DFT results

DFT (r2SCAN) gives Au$_3$Ag$_2$ (space group I4/mmm, No. 139) a n(Ag 4d) per atom summed over filled states of 9.9, an E$_F$-referenced center of mass of the occupied Ag 4d partial DOS of -4.66 eV, a n(Au 5d) per atom summed over filled states of 9.8 and an E$_F$-referenced center of mass of the occupied Au 5d partial DOS of -4.32 eV.
DFT (r2SCAN) gives AuY$_2$Ge$_3$ (space group Fmmm, No. 69) a plasma energy of 3.09 eV, an rms electron group velocity at E$_F$ of 5.01 ×10⁵ m/s, a figure of merit ρ$_{0λ}$ of 28.3 ×10⁻¹⁶ Ω m², a minimum plasma energy ħω_p of 2.55 eV, a maximum plasma frequency of 3.34 eV and a figure of merit ρλ along the optimal transport axis of 24.7 ×10⁻¹⁶ Ω m².
DFT (r2SCAN) gives La2H2TeSe (space group P-3m1) an electric field gradient (EFG) V$_{zz}$ at lanthanum nuclei of 7.45 ×10²¹ V/m², an asymmetry parameter η of the La EFG tensor of 0.00, a magnitude of the La quadrupole coupling constant of 37.1 MHz, a highest zero-field quadrupole resonance frequency of the La nuclei of 7.95 MHz, an electric field gradient (EFG) V$_{zz}$ at hydrogen nuclei of -0.34 ×10²¹ V/m² and an asymmetry parameter η of the H EFG tensor of 0.00.
r2SCAN+rVV10 gives FrPaZrTe5 (space group Pmma) an average partial charge on francium by Bader partitioning of 0.79 e, an average partial charge on protactinium by Bader partitioning of 1.86 e, an average partial charge on zirconium by Bader partitioning of 1.57 e and an average partial charge on tellurium by Bader partitioning of -0.84 e.
hybrid DFT (HSE06) gives VCuBi$_2$O$_7$ (space group P-1, No. 2) a theoretical E$_g$^dir of 1.08 eV, a theoretical E$_g$ (with SOC) of 0.70 eV and a theoretical lowest direct bandgap including spin-orbit interaction of 1.02 eV.
r2SCAN+U+rVV10 predicts that VCeI$_6$ (space group P-31m, No. 162) has a d$_{NN}$(V–I) of 2.86 Å and a d$_{NN}$(Ce–I) of 3.02 Å.
r2SCAN+U gives NiNb$_3$P$_6$O$_{24}$ (space group P1, No. 1) an E_above_hull of 12 meV/atom and a ρ of 3.22 g/cc.
DFT (r2SCAN) gives ZrRh$_2$Sb (space group P6$_3$/mmc, No. 194) a n(Rh 4d) per atom summed over filled states of 8.4, an E$_F$-referenced center of mass of the occupied Rh 4d partial DOS of -2.68 eV, a n(Zr 4d) per atom summed over filled states of 2.9, an E$_F$-referenced center of mass of the occupied Zr 4d partial DOS of -2.26 eV, a n(Sb 5s) per atom summed over filled states of 1.5 and an E$_F$-referenced center of mass of the occupied Sb 5s partial DOS of -10.61 eV.
r2SCAN+rVV10 gives Ca$_2$IClF$_2$ (space group P4mm, No. 99) an atomic volume of 20.3 Å3/atom.
DFT (r2SCAN) gives ordered Rb$_{1.5}$K$_{0.5}$TlH$_3$ (space group P-3m1, No. 164) a m* of holes parallel to the (001) plane of 1.5 m₀ and a hole effective mass along the c axis of 0.38 m₀.
DFT (r2SCAN) predicts that Sn$_7$Pt$_2$Ba$_3$ (space group Cmmm, No. 65) has an electronic density of states at the Fermi level N(E$_F$) of 0.53 per eV per atom.
r2SCAN+U gives Sr3Ca5Co4Fe4O24 (space group P1) an atomic volume of 11.0 Å3/atom.
DFT (r2SCAN) gives Sc3ZrIr4 (space group R-3m) a perceptual lightness L* of 73, a color coordinate a* of 8, a b* of 14 and a CIELAB chroma C* of 16.
r2SCAN+U+rVV10 shifted to the HSE06 gap gives MnK$_5$Cl$_8$ (space group Cmmm, No. 65) a theoretical onset energy in excess of the band gap E$_g$ of 0.71 eV, a direct optical absorption onset E$_{onset}$ at 10 μm⁻¹ of 3.28 eV, a linear absorption coefficient (direct transitions, 589 nm) of 0.00 per μm and a η$_{max}$ of an ideal 0.5 μm thick solar cell (direct transitions only) of 5.1 %.
DFT (r2SCAN) gives GaCuIrMn (space group F-43m, No. 216) an electronic density of states at the Fermi level N(E$_F$) of 0.29 per eV per atom.
DFT (r2SCAN) gives SrAl2Ge2 (space group Pnma) an atomic volume of 22.9 Å3/atom.